Calculated properties

Within DD-RSH-CAM, O vacancy in Sr4Bi2O9 (P21/c) (site 4e at 0.09 0.21 0.55) (remark: further charges may be stable) is found to have a (+2/0) charge transition level above the VBM of 2.38 eV and a (+2/0) charge transition level below the CBM of 1.00 eV. Within r2SCAN+rVV10 with HSE06 band edges, an In vacancy in Sr3In2P4 (#58) is found to have a (+2/+1) charge transition level above the VBM of 0.12 eV and a (+2/+1) charge transition level below the CBM of 1.21 eV. In the lab, ZnS (zinc blende, F-43m) shows a defect level below the conduction band of 0.18 eV (single crystal, for Al, donor, heavily doped, carrier density vs temperature). Within r2SCAN with HSE06 band edges, an Al-for-Zn substitution in cubic zinc(II) sulfide (remark: further charges may be stable) is found to have a (+1/0) charge transition level above the VBM of 3.33 eV and a (+1/0) charge transition level below the CBM of 0.04 eV. Interstitial H in ordered In0.25Ga0.75N (#8) was studied in DD-RSH-CAM, where its (+1/0) charge transition level above the VBM equals 2.43 eV and its (+1/0) charge transition level below the CBM equals 0.02 eV. Within r2SCAN with HSE06 band edges, Ge vacancy in MgGe2O5 (P-1) (site 2i at 0.31 0.68 0.76) (remark: further charges may be stable) is found to have a (+2/+1) charge transition level above the VBM of 1.54 eV, a (+2/+1) charge transition level below the CBM of 3.12 eV, a (+1/0) charge transition level above the VBM of 1.68 eV, a (+1/0) charge transition level below the CBM of 2.99 eV, a (0/-3) charge transition level above the VBM of 2.47 eV and a (0/-3) charge transition level below the CBM of 2.19 eV. A Mg-for-Nd substitution in NdBi2O4Br (#123) was studied in r2SCAN with HSE06 band edges (remark: further charges may be stable; 4f levels left out), where its (+2/+1) charge transition level above the VBM equals 0.50 eV, its (+2/+1) charge transition level below the CBM equals 1.64 eV, its (+1/-1) charge transition level above the VBM equals 0.60 eV and its (+1/-1) charge transition level below the CBM equals 1.54 eV. Within hybrid DFT (HSE06), Na on Ca's site in Na2Ca3Si6O16 (P-1) (site 2i at 0.47 0.62 0.62) (remark: further charges may be stable) is found to have a (0/-1) charge transition level above the VBM of 0.74 eV and a (0/-1) charge transition level below the CBM of 5.35 eV. Within hybrid DFT (HSE06), interstitial H in Au3SnP7 (#11) (remark: further charges may be stable) is found to have a (+1/-1) charge transition level above the VBM of 0.43 eV and a (+1/-1) charge transition level below the CBM of 0.04 eV.